Task: estimate the rMS-RPBEl result for a neutral Ta antisite on the Hf site in VTaHfC<sub>2</sub> [R3m, rhombohedral] (periodic cell with 35 atoms).
Answer: N(E) within ~0.4 eV of E<sub>F</sub> 0.376 states/eV per atom

Task: estimate the hybrid DFT (HSE06) result for a neutral Cu vacancy in CaScCu2Ga2 [P-3m1] (36-atom cell).
Answer: N(E) within ~0.4 eV of E<sub>F</sub> 0.380 states/eV per atom

Q: What does hybrid DFT (HSE06) give for Cu<sub>4</sub>Au<sub>2</sub>Pt<sub>3</sub> [C2/m, monoclinic]?
A: The N(E) within ~0.4 eV of E<sub>F</sub> is 0.276 states/eV per atom.

Task: estimate the TM result for Al substituting for Ta in rock-salt TaC [Fm-3m] (3.7% Al).
Answer: N(E) within ~0.4 eV of E<sub>F</sub> 0.294 states/eV per atom

Task: estimate the DFT (PBEsol) result for Ga<sub>2</sub>InCdZn<sub>2</sub> [P4mm, tetragonal].
Answer: N(E) within ~0.4 eV of E<sub>F</sub> 0.372 states/eV per atom

Task: estimate the vdW-DF3-opt2 result for a Zn-for-Mg substitution in Cu<sub>3</sub>NiMg<sub>2</sub> [R-3m, rhombohedral] (1/8 substitution).
Answer: N(E) within ~0.4 eV of E<sub>F</sub> 0.391 states/eV per atom

Task: estimate the hybrid DFT (HSE06) result for a Ti-for-Ru substitution in B2 AlRu [Pm-3m, cubic] (1/16 substitution).
Answer: N(E) within ~0.4 eV of E<sub>F</sub> 0.471 states/eV per atom

Task: estimate the DFT (r2SCAN) result for an Y-for-Zr substitution in In<sub>2</sub>Ni<sub>3</sub>PdZr<sub>2</sub> [P-4m2, tetragonal] (1/8 substitution).
Answer: N(E) within ~0.4 eV of E<sub>F</sub> 0.659 states/eV per atom

Q: What does DFT (LDA) give for a Cd-for-Ga substitution in GaCuGe [F-43m, cubic] (1/8 substitution)?
A: The N(E) within ~0.4 eV of E<sub>F</sub> is 0.337 states/eV per atom.

Task: estimate the hybrid DFT (HSE06) result for a Mn-for-Ti substitution in Ti<sub>4</sub>As<sub>3</sub> [I-43d, cubic] (1/16 substitution).
Answer: N(E) within ~0.4 eV of E<sub>F</sub> 0.324 states/eV per atom, spin polarization P close to the Fermi level -3.48 %, total spin magnetic moment of the cell 5.061 Bohr magnetons and max. atomic spin moment m<sub>s</sub> 4.154 Bohr magnetons

Task: estimate the hybrid DFT (HSE06) result for a neutral Zr vacancy in RuZr<sub>4</sub> [I4/m, tetragonal] (periodic cell with 25 atoms).
Answer: N(E) within ~0.4 eV of E<sub>F</sub> 0.772 states/eV per atom

Q: What does hybrid DFT (HSE06) give for YPtSi [Pnma]?
A: The N(E) within ~0.4 eV of E<sub>F</sub> is 0.311 states/eV per atom.

Task: estimate the DFT (PBEsol) result for an Ag-for-Zn substitution (next to 2 Sc, 2 Y and 10 Zn) in Zn<sub>6</sub>ScY [P4/mmm, tetragonal] (1/24 substitution).
Answer: N(E) within ~0.4 eV of E<sub>F</sub> 0.284 states/eV per atom

Task: estimate the HISS+SOC result for a neutral Ta vacancy (site 1 of 2) in TaSi2C3 [Cm] (36-atom cell).
Answer: N(E) within ~0.4 eV of E<sub>F</sub> 0.116 states/eV per atom

Q: What does HISS give for an As-for-Ge substitution in Co<sub>3</sub>SrGe<sub>2</sub> [P6/mmm, hexagonal] (1/12 substitution)?
A: The N(E) within ~0.4 eV of E<sub>F</sub> is 0.305 states/eV per atom.

Q: What does hybrid DFT (HSE06) give for a neutral Zr antisite on the Mo site in C15 Mo<sub>2</sub>Zr (periodic cell with 24 atoms)?
A: The N(E) within ~0.4 eV of E<sub>F</sub> is 0.453 states/eV per atom.